At the RPBE//rev-vdW-DF2 level, the reaction MoCp(CO)2(NO)* → Mo(CO)2(NO)* + (Cp)* on Mo(321) (remark: it probably has a faster way to split; only an estimate, as no saddle converged; further bonds break past the saddle) shows a forward activation barrier from the adsorbed reactant of 1.36 eV and a saddle-point energy with respect to the gaseous reactant of -1.91 eV.
At the transition-state theory on ωB97M(2)//PBE0-D3(BJ) level, the gas-phase reaction HfCp2Cl2 + HF → HfCpFCl2 + CpH (remark: not checked against measurements; the barrier from the reactants' complex may be much higher) shows a log10 of the pseudo-first-order rate constant in s⁻¹ at 100 Pa of co-reactant and 200 °C of -8.5, a log10 of the pseudo-first-order rate constant in s⁻¹ at 100 Pa of co-reactant and 300 °C of -6.6 and a log10 of the pseudo-first-order rate constant in s⁻¹ at 100 Pa of co-reactant and 400 °C of -5.2.
At the RPBE//rev-vdW-DF2 level, SiBrI<sub>3</sub>* → SiBrI<sub>2</sub>* + I* on the Si-terminated NbSi<sub>2</sub>(10-12) surface (remark: it probably has a faster way to split; the reactant is unbound in this method, so this means little) shows a forward activation barrier from the adsorbed reactant of 0.03 eV.
According to r2SCAN on r2SCAN+rVV10 geometries, an I atom (bonded to Hf; one of 4 alike) of intact adsorbed HfI4 on Si(100)-(2×1) slab with one OH at the same end of every dimer in a row and one H at the opposite end (surface coverage 0.85 nm⁻²) has a ground-state QTAIM charge of I of -0.50 e, a Bader charge of I with the core hole (hole charge included) of 0.14 e, a number of electrons gained by the adsorbate on core-hole formation from Bader analysis, which overestimates the charge transfer of 0.15 and a peak-to-peak variation of the initial-state iodine 3d5/2 shift among like atoms of 0.49 eV.